First-principles data

At the r²SCAN+rVV10 level, the reaction Ir(MeCp)(chd) → Ir(MeCp)* + chd (Ir(MeCp)(chd) = (1,3-cyclohexadiene)(methylcyclopentadienyl)iridium) on a-SiO₂ with a surface OH coverage of 4.1 per nm² (1.45 nm² surface unit cell) (remark: one patch of a glass that a learned potential made; the slab has a lower form) shows a length of the new Ir-O bond in the product of 2.05 Å.